rev-vdW-DF2 predicts that the (11-20) surface of CaMg5As4 [P-3m1] (8.6 Å film) has an electron affinity (EA) of 3.70 eV.

PBEsol predicts that a neutral vacancy on the hafnium sublattice (VHf) (site 3 of 3) in Hf5Ru6Sn [Immm, orthorhombic] (relative to the pure elements, supercell of 24 atoms) has a formation energy E_f of 5.07 eV.

r2SCAN+SOC predicts that Y2ZrSb3 [I4/mmm] has a near-Fermi-level density of states (DOS, window half-width ≈ 0.2 eV) of 0.365 states/eV per atom.

rev-vdW-DF2 predicts that a neutral F vacancy (6-fold site) in Rb2PdF5 [P4/mmm] (32-atom cell) has a near-Fermi-level density of states (DOS, window half-width ≈ 0.4 eV) of 0.097 states/eV per atom.

HISS predicts that the FeINaO6(11-20) surface [P312, trigonal] (5.0 Å slab) has a highest spin moment of any atom of 2.978 Bohr magnetons.

MACE-MPA-0 (machine-learned potential) predicts that S4Zr5 [I4/m, tetragonal] has a single-crystal elastic constant C44 of 43.72 GPa, a max. Γ phonon freq. (computed cell) of 282.4 cm-1, a νH of 0.320, a longitudinal sound speed in the polycrystalline material of 5.016 km s⁻¹, a transverse acoustic velocity vT in polycrystalline form of 2.581 km s⁻¹ and a θD from elastic constants of 314.5 K.

r2SCAN+rVV10 gives the L21 AlMnRh2(110) surface (6.3 Å slab) (remark: doubtful) a spin polarisation of the electronic states near the Fermi level of 49.48 %.

r2SCAN+SOC gives indium on the silver site (InAg) (next to 8 Ag and 4 Au) in Ag3Au2 [I4/mmm, tetragonal] (1 out of 15) a near-Fermi-level density of states (DOS, window half-width ≈ 0.4 eV) of 0.258 states/eV per atom.

r²SCAN gives the CuGaZr(110) surface [F-43m, cubic] (12.5 Å slab) a surface energy σ of 2.09 J/m^2.

r2SCAN+SOC predicts that the hexagonal SnTi3(10-10) surface (15.2 Å slab) has a near-Fermi-level density of states (DOS, window half-width ≈ 0.2 eV) of 1.215 states/eV per atom.

HSE06 gives the Hf2N5NbZr2(010) surface [Imm2, orthorhombic] (4.5 Å slab) a work function φ of 2.62 eV.

HSE12 gives the ordered Sc0.5Al0.5N(11-20) surface [P3m1, trigonal] (8.3 Å slab) an ionisation energy of 5.27 eV.

HSE06 gives the Au5Hf(010) surface [Cmmm, orthorhombic] (6.0 Å slab) a near-Fermi-level density of states (DOS, window half-width ≈ 0.2 eV) of 0.657 states/eV per atom.

r²SCAN predicts that Ge substituting for O (1-fold site) in alpha-V2O5 [Pmmn] (1 in 20) has a substitution energy of 2.37 eV.

SevenNet-l3i5 (machine-learned potential) predicts that tungsten on the tantalum site (WTa) in Ir3La2Si4Ta [P-4m2, tetragonal] (1 out of 4) has a substitution energy of 0.21 eV.

HSE06 predicts that the Ge2Ni2Pd(010) surface [Pm, monoclinic] (5.5 Å slab) has a near-Fermi-level density of states (DOS, window half-width ≈ 0.2 eV) of 0.458 states/eV per atom.